Calculations on the gas-phase reaction Li(dmae) → Li + dmae (dmae: 2-dimethylaminoethoxo) with a collision-limit estimate on CCSD(T)//PBE0-D3(BJ) (remark: not checked against measurements) yield an upper bound on log10(k∞/s⁻¹) at 200 °C of -30.0, an upper bound on log10(k∞/s⁻¹) at 300 °C of -21.8 and an upper bound on log10(k∞/s⁻¹) at 400 °C of -16.0.